Computed values

Ge3Si3N8 (No. 9), neutral Si vacancy (site 1 of 3), 28-atom supercell by DFT-r2SCAN => net spin moment of the cell 4 μB, largest spin moment on one atom 0.695 μB
V2CdBr6, Hf substituting for V in a sheet, 1 in 10 by r2SCAN+D3(BJ) (remark: doubtful) => net spin moment of the cell 25 μB, largest spin moment on one atom 2.712 μB